Simulation summary

substitutional Ce_Hf defect at the (010) 180° domain wall of Pca2_1 Hf<sub>0.5</sub>Zr<sub>0.5</sub>O<sub>2</sub>, with the tetragonal pattern reversed and the polar layers in register, which is locally Pbca, cations ordered in planes that alternate along c, charge 0, defect at (0, 0, 0) of the non-polar parent's cell, one defect per 53 Å² of wall by r²SCAN+rVV10 -> shortest bond of Ce (at its best place at the wall) 2.14 Å, Bader charge of Ce (at its best place at the wall) 2.41 e, shortest bond of Ce (in its preferred domain) 2.13 Å, Bader charge of Ce (in its preferred domain) 2.41 e